We ran harmonic transition-state theory on rev-vdW-DF2 on the reaction cyclo[C(C(CH)(CH2))CH(O)CHC(C)CHCH]* + O* → cyclo[C(C(C)(CH2))CH(O)CHC(C)CHCH]* + OH* on Ru(0001) (remark: this method missed its lab check on barriers) and found that its log₁₀(k_1/s⁻¹), forward step, per site with θ = 1 for each adsorbed reactant, T = 200 °C is -2.2, its log₁₀(k_1/s⁻¹), forward step, per site with θ = 1 for each adsorbed reactant, T = 300 °C is 0.5, its log₁₀(k_1/s⁻¹), forward step, per site with θ = 1 for each adsorbed reactant, T = 400 °C is 2.4 and its common logarithm of the rate constant of the back reaction in s⁻¹ per site, at 300 °C and unit coverages is 4.5.
We ran harmonic transition-state theory on RPBE//rev-vdW-DF2 on the dissociation of adsorbed CHNH into adsorbed CNH and H on the Al/Ir-terminated IrAl(110) surface and found that its 200 °C forward rate constant, log10(k/s⁻¹) is 3.3, its 300 °C forward rate constant, log10(k/s⁻¹) is 5.1, its 400 °C forward rate constant, log10(k/s⁻¹) is 6.4 and its common logarithm of the rate constant of the back reaction in s⁻¹ per site, at 300 °C and unit coverages is -2.5.
We ran harmonic transition-state theory on RPBE//rev-vdW-DF2 on the elementary step *SiHN(C(CH3)(NCH3))(CH3) → *SiN(C(CH3)(NCH3))(CH3) + *H over NiSi2(111) (Si-terminated) and found that its 200 °C forward rate constant, log10(k/s⁻¹) is 11.0, its 300 °C forward rate constant, log10(k/s⁻¹) is 11.3, its 400 °C forward rate constant, log10(k/s⁻¹) is 11.6 and its common logarithm of the rate constant of the back reaction in s⁻¹ per site, at 300 °C and unit coverages is 9.9.
We ran harmonic transition-state theory on optB88-vdW//rev-vdW-DF2 on *O3 → *O2 + *O over Ir(111) (remark: the same calculation in rev-vdW-DF2 missed its lab check on barriers; it probably has a faster way to split; no saddle, as the path falls straight to the products) and found that its 200 °C forward rate constant, log10(k/s⁻¹) is 12.8, its 300 °C forward rate constant, log10(k/s⁻¹) is 12.8, its 400 °C forward rate constant, log10(k/s⁻¹) is 12.7, its common logarithm of the rate constant of the back reaction in s⁻¹ per site, at 300 °C and unit coverages is -5.8 and its log10 γ at 300 °C, γ = reaction probability per gas-surface collision is 0.0.